Computed values

At the Kwant, on bands from HSE06 with spin-orbit coupling level, PtZn₂O₄ (#74) (remark: or more, for an indirect gap, without phonons) shows a tunnelling resistance at zero bias of 5 log₁₀ of Ω cm².

At the Kwant, on bands from HSE06 with spin-orbit coupling level, chalcopyrite ZnGeP₂ (#122) (donors: 5, acceptors: 5, bias: 0.7) (remark: or more, for an indirect gap, without phonons) shows a tunnelling resistance at zero bias of 5 log₁₀ of Ω cm².

According to Kwant, on bands from HSE06 with spin-orbit coupling, Mg2ZnS3 (Cc) (remark: or more) has a tunnelling resistance at zero bias of 5 log₁₀ of Ω cm².

At the Kwant, on bands from HSE06 with spin-orbit coupling level, SnMg₂SiN₄ (#82) (remark: or more, for an indirect gap, without phonons) shows a tunnelling resistance at zero bias of 5 log₁₀ of Ω cm².

According to Kwant, on bands from HSE06 with spin-orbit coupling, pyroxene-type GaBiO₃ (remark: or more) has a tunnelling resistance at zero bias of 5 log₁₀ of Ω cm².

According to Kwant, on bands from HSE06 with spin-orbit coupling, SnHfO₄ (#13) (remark: or more) has a tunnelling resistance at zero bias of 5 log₁₀ of Ω cm².

According to Kwant, on bands from HSE06 with spin-orbit coupling, BiSb3S6 (P21/m) (plane: (-1 0 2), donors: 5, acceptors: 5, bias: 0.3) (remark: or more, for an indirect gap, without phonons) has a tunnelling resistance at zero bias of 5 log₁₀ of Ω cm².

According to Kwant, on bands from HSE06 with spin-orbit coupling, AlSiP (P3m1) (donors: 5, acceptors: 5, bias: 0.3) (remark: or more, for an indirect gap, without phonons) has a tunnelling resistance at zero bias of 5 log₁₀ of Ω cm².

At the Kwant, on bands from HSE06 with spin-orbit coupling level, SnO₂ (#122) (remark: or more) shows a tunnelling resistance at zero bias of 5 log₁₀ of Ω cm².